crystal  space group  case  theory  work function φ [eV]
Ti3MgLa4O12  P-1, no. 2  (1-10) surface plane  DFT (r2SCAN)  2.9